Calculations on WAlO₄ (Cmmm, orthorhombic) (under biaxial strain of +2% in the (001) plane, other dimensions fixed) with HSE (remark: without LO-TO splitting) yield a top zone-centre optical mode of 847 1/cm.
Calculations on NaLa₂FeO₆ (R3̄, rhombohedral) with r²SCAN (remark: without LO-TO splitting) yield a top zone-centre optical mode of 690 1/cm.
With SevenNet-0+D3(BJ) (machine-learned potential), we obtain for In₇PAs₆ (R3m, rhombohedral) (uniaxial strain ε = +1% along [112̄0]) (remark: without LO-TO splitting) a top zone-centre optical mode of 312 1/cm.
With PET-OMat-S (machine-learned potential), we obtain for Ca₃Pb₆BiSb₂ (C2/m, monoclinic) (remark: without LO-TO splitting) a top zone-centre optical mode of 141 1/cm.
With PET-OMat-S (machine-learned potential), we obtain for BaLa₂Ag₃ (P4/mmm, tetragonal) (remark: without LO-TO splitting) a top zone-centre optical mode of 95 1/cm.
With PET-OMat-S (machine-learned potential), we obtain for Y₃PdAg₂ (P4/mmm, tetragonal) (remark: without LO-TO splitting) a top zone-centre optical mode of 146 1/cm.
With r²SCAN, we obtain for CaAg₂Te₂ (P3̄m1, trigonal) (remark: without LO-TO splitting) a top zone-centre optical mode of 176 1/cm.
With r²SCAN, we obtain for Y7InO12 (Pm) (remark: without LO-TO splitting) a top zone-centre optical mode of 601 1/cm.
With HSE, we obtain for CaIr₂O₆ (P3̄1m, trigonal) (remark: doubtful: the result may have an error that comes from the set-up or the analysis; without LO-TO splitting) a top zone-centre optical mode of 994 1/cm.
Calculations on cadmium selenide (CdSe) (R3m, rhombohedral) (-3% strain along [11̄00], no Poisson relaxation) with GGA-PBEsol (remark: without LO-TO splitting) yield a top zone-centre optical mode of 205 1/cm.
Calculations on CaMgAsCl (R-3m) with HSE06+D3 (remark: without LO-TO splitting) yield a top zone-centre optical mode of 304 1/cm.
Calculations on Mo₂Zn₂C (P6₃/mmc, hexagonal) with GGA-PBEsol (remark: without LO-TO splitting) yield a top zone-centre optical mode of 654 1/cm.